With PBEsol, we obtain for Tl2In2IClBr2 (space group P4mm) a volume of 30.8 Å³ per atom.

Calculations on ordered Si1.5Ge1.5N4 (space group #146) (uniaxial strain ε = +1.5% along [0001]) with PBE+D3(BJ) yield a volume of 10.7 Å³ per atom.

With PBE, we obtain for TaGe (space group #194) (P = 4.5 GPa) a volume of 16.6 Å³ per atom.

With PBE+D3(BJ), we obtain for ReWS2Se2 (space group P3m1) (at 1.5 GPa) a volume of 17.8 Å³ per atom.